{"compound": "RhPd₂Zn₅", "space_group": "I4/mmm", "method": "DFT (r2SCAN)", "states at the Fermi level per eV per atom of its element (Rh 4d)": 0.38, "states at the Fermi level per eV per atom of its element (Pd 4d)": 0.11, "states at the Fermi level per eV per atom of its element (Zn 3d)": 0.007}
{"compound": "L12 NbRu₃", "method": "DFT (r2SCAN)", "states at the Fermi level per eV per atom of its element (Nb 4d)": 0.60, "states at the Fermi level per eV per atom of its element (Ru 4d)": 1.02}
{"compound": "TaWNi₆", "space_group": "Pmm2", "method": "DFT (r2SCAN)", "states at the Fermi level per eV per atom of its element (Ta 5d)": 0.38, "states at the Fermi level per eV per atom of its element (W 5d)": 0.87, "states at the Fermi level per eV per atom of its element (Ni 3d)": 0.43}
{"compound": "LaRhGa₂", "space_group": "Cmcm", "method": "DFT (r2SCAN)", "states at the Fermi level per eV per atom of its element (La 5d)": 0.68, "states at the Fermi level per eV per atom of its element (La 4f)": 0.071, "states at the Fermi level per eV per atom of its element (Rh 4d)": 0.34, "states at the Fermi level per eV per atom of its element (Ga 4s)": 0.062, "states at the Fermi level per eV per atom of its element (Ga 4p)": 0.35}
{"compound": "Fe₂IrPt₂", "space_group": "Immm", "method": "DFT (r2SCAN)", "states at the Fermi level per eV per atom of its element (Fe 3d)": 0.65, "states at the Fermi level per eV per atom of its element (Ir 5d)": 0.45, "states at the Fermi level per eV per atom of its element (Pt 5d)": 0.39}
{"compound": "CoNiZnAl", "space_group": "P4mm", "method": "DFT (r2SCAN)", "states at the Fermi level per eV per atom of its element (Co 3d)": 0.32, "states at the Fermi level per eV per atom of its element (Ni 3d)": 0.44, "states at the Fermi level per eV per atom of its element (Zn 3d)": 0.012, "states at the Fermi level per eV per atom of its element (Al 3p)": 0.16}
{"compound": "Ag₆ZnGa₈", "space_group": "R3̄", "method": "DFT (r2SCAN)", "states at the Fermi level per eV per atom of its element (Ag 4d)": 0.049, "states at the Fermi level per eV per atom of its element (Zn 3d)": 0.003, "states at the Fermi level per eV per atom of its element (Ga 4s)": 0.10, "states at the Fermi level per eV per atom of its element (Ga 4p)": 0.28}
{"compound": "AuNb₂Te₄", "space_group": "P3m1", "method": "r2SCAN+rVV10", "states at the Fermi level per eV per atom of its element (Au 5d)": 0.084, "states at the Fermi level per eV per atom of its element (Nb 4d)": 1.29, "states at the Fermi level per eV per atom of its element (Te 5s)": 0.011, "states at the Fermi level per eV per atom of its element (Te 5p)": 0.18}
{"compound": "Hf₃Zr₃MnSb₂", "space_group": "P6̄2m", "method": "DFT (r2SCAN)", "states at the Fermi level per eV per atom of its element (Hf 5d)": 0.50, "states at the Fermi level per eV per atom of its element (Zr 4d)": 0.56, "states at the Fermi level per eV per atom of its element (Mn 3d)": 0.38, "states at the Fermi level per eV per atom of its element (Sb 5s)": 0.004, "states at the Fermi level per eV per atom of its element (Sb 5p)": 0.044}
{"compound": "HfPd3", "space_group": "R-3m", "method": "DFT (r2SCAN)", "states at the Fermi level per eV per atom of its element (Hf 5d)": 0.26, "states at the Fermi level per eV per atom of its element (Pd 4d)": 0.13}
{"compound": "Hg₂PaF₆", "space_group": "P3̄1m", "method": "DFT (r2SCAN)", "states at the Fermi level per eV per atom of its element (Hg 5d)": 0.009, "states at the Fermi level per eV per atom of its element (Pa 6d)": 0.005, "states at the Fermi level per eV per atom of its element (Pa 5f)": 0.007, "states at the Fermi level per eV per atom of its element (F 2p)": 0.008}
{"compound": "Ca₆Ag₂AuN", "space_group": "P2₁/c", "method": "DFT (r2SCAN)", "states at the Fermi level per eV per atom of its element (Ca 3d)": 0.25, "states at the Fermi level per eV per atom of its element (Ag 4d)": 0.009, "states at the Fermi level per eV per atom of its element (Au 5d)": 0.014, "states at the Fermi level per eV per atom of its element (N 2p)": 0.087}
{"compound": "Zr₃NiGe₂", "space_group": "Pnma", "method": "DFT (r2SCAN)", "states at the Fermi level per eV per atom of its element (Zr 4d)": 0.77, "states at the Fermi level per eV per atom of its element (Ni 3d)": 0.60, "states at the Fermi level per eV per atom of its element (Ge 4s)": 0.007, "states at the Fermi level per eV per atom of its element (Ge 4p)": 0.12}
{"compound": "CaScAu₂", "space_group": "P4/mmm", "method": "DFT (r2SCAN)", "states at the Fermi level per eV per atom of its element (Ca 3d)": 0.52, "states at the Fermi level per eV per atom of its element (Sc 3d)": 0.90, "states at the Fermi level per eV per atom of its element (Au 5d)": 0.075}
{"compound": "BaPtAuAs₂", "space_group": "P4/nmm", "method": "DFT (r2SCAN)", "states at the Fermi level per eV per atom of its element (Ba 5d)": 0.15, "states at the Fermi level per eV per atom of its element (Pt 5d)": 0.26, "states at the Fermi level per eV per atom of its element (Au 5d)": 0.10, "states at the Fermi level per eV per atom of its element (As 4s)": 0.025, "states at the Fermi level per eV per atom of its element (As 4p)": 0.34}
{"compound": "Zr₆TaIr₅", "space_group": "Cmmm", "method": "DFT (r2SCAN)", "states at the Fermi level per eV per atom of its element (Zr 4d)": 0.40, "states at the Fermi level per eV per atom of its element (Ta 5d)": 0.54, "states at the Fermi level per eV per atom of its element (Ir 5d)": 0.48}
{"compound": "Ni₄IrPt₅", "space_group": "P4/mmm", "method": "DFT (r2SCAN)", "states at the Fermi level per eV per atom of its element (Ni 3d)": 1.22, "states at the Fermi level per eV per atom of its element (Ir 5d)": 1.74, "states at the Fermi level per eV per atom of its element (Pt 5d)": 0.70}
{"compound": "GaZr₂Te₄", "space_group": "P2/m", "method": "r2SCAN+rVV10", "states at the Fermi level per eV per atom of its element (Ga 4s)": 0.037, "states at the Fermi level per eV per atom of its element (Ga 4p)": 0.16, "states at the Fermi level per eV per atom of its element (Zr 4d)": 1.00, "states at the Fermi level per eV per atom of its element (Te 5s)": 0.007, "states at the Fermi level per eV per atom of its element (Te 5p)": 0.11}
{"compound": "YbPtGe", "space_group": "Pnma", "method": "DFT (r2SCAN)", "states at the Fermi level per eV per atom of its element (Yb 5d)": 0.38, "states at the Fermi level per eV per atom of its element (Yb 4f)": 1.56, "states at the Fermi level per eV per atom of its element (Pt 5d)": 0.28, "states at the Fermi level per eV per atom of its element (Ge 4s)": 0.036, "states at the Fermi level per eV per atom of its element (Ge 4p)": 0.51}
{"compound": "Cu₅Ag₄", "space_group": "I4/mmm", "method": "DFT (r2SCAN)", "states at the Fermi level per eV per atom of its element (Cu 3d)": 0.095, "states at the Fermi level per eV per atom of its element (Ag 4d)": 0.042}
{"compound": "SrAg₂Zn₂", "space_group": "P4/nmm", "method": "DFT (r2SCAN)", "states at the Fermi level per eV per atom of its element (Sr 4d)": 0.67, "states at the Fermi level per eV per atom of its element (Ag 4d)": 0.038, "states at the Fermi level per eV per atom of its element (Zn 3d)": 0.005}
{"compound": "Ba₄Bi₃O₁₁", "space_group": "Amm2", "method": "DFT (r2SCAN)", "states at the Fermi level per eV per atom of its element (Ba 5d)": 0.008, "states at the Fermi level per eV per atom of its element (Bi 6s)": 0.21, "states at the Fermi level per eV per atom of its element (Bi 6p)": 0.045, "states at the Fermi level per eV per atom of its element (O 2p)": 0.16}
{"compound": "V14MoRh", "space_group": "P4/mmm", "method": "DFT (r2SCAN)", "states at the Fermi level per eV per atom of its element (V 3d)": 1.22, "states at the Fermi level per eV per atom of its element (Mo 4d)": 0.48, "states at the Fermi level per eV per atom of its element (Rh 4d)": 0.31}
{"compound": "In4GaSn4", "space_group": "P2/m", "method": "DFT (r2SCAN)", "states at the Fermi level per eV per atom of its element (In 5s)": 0.083, "states at the Fermi level per eV per atom of its element (In 5p)": 0.38, "states at the Fermi level per eV per atom of its element (Ga 4s)": 0.096, "states at the Fermi level per eV per atom of its element (Ga 4p)": 0.37, "states at the Fermi level per eV per atom of its element (Sn 5s)": 0.063, "states at the Fermi level per eV per atom of its element (Sn 5p)": 0.48}
{"compound": "Ba₂CrH₆", "space_group": "Fm3̄m", "method": "DFT (r2SCAN)", "states at the Fermi level per eV per atom of its element (Ba 5d)": 0.48, "states at the Fermi level per eV per atom of its element (Cr 3d)": 1.40, "states at the Fermi level per eV per atom of its element (H 1s)": 0.021}
{"compound": "Ag₂Al₃", "space_group": "P1̄", "method": "DFT (r2SCAN)", "states at the Fermi level per eV per atom of its element (Ag 4d)": 0.065, "states at the Fermi level per eV per atom of its element (Al 3p)": 0.25}
{"compound": "ZrCuAl", "space_group": "Imma", "method": "DFT (r2SCAN)", "states at the Fermi level per eV per atom of its element (Zr 4d)": 0.88, "states at the Fermi level per eV per atom of its element (Cu 3d)": 0.14, "states at the Fermi level per eV per atom of its element (Al 3p)": 0.29}
{"compound": "Ru5Rh3", "space_group": "Pmm2", "method": "DFT (r2SCAN)", "states at the Fermi level per eV per atom of its element (Ru 4d)": 0.80, "states at the Fermi level per eV per atom of its element (Rh 4d)": 1.02}
{"compound": "Rh₃Si₄", "space_group": "Pnma", "method": "DFT (r2SCAN)", "states at the Fermi level per eV per atom of its element (Rh 4d)": 0.12, "states at the Fermi level per eV per atom of its element (Si 3p)": 0.092}
{"compound": "Ta₂Ni", "space_group": "Fmmm", "method": "DFT (r2SCAN)", "states at the Fermi level per eV per atom of its element (Ta 5d)": 0.83, "states at the Fermi level per eV per atom of its element (Ni 3d)": 0.52}
{"compound": "Sr₃Ca₁₂Ag", "space_group": "P4/mmm", "method": "DFT (r2SCAN)", "states at the Fermi level per eV per atom of its element (Sr 4d)": 1.16, "states at the Fermi level per eV per atom of its element (Ca 3d)": 0.81, "states at the Fermi level per eV per atom of its element (Ag 4d)": 0.029}
{"compound": "Sr₆ZnGa₃", "space_group": "P2₁/m", "method": "DFT (r2SCAN)", "states at the Fermi level per eV per atom of its element (Sr 4d)": 0.79, "states at the Fermi level per eV per atom of its element (Zn 3d)": 0.003, "states at the Fermi level per eV per atom of its element (Ga 4s)": 0.032, "states at the Fermi level per eV per atom of its element (Ga 4p)": 0.85}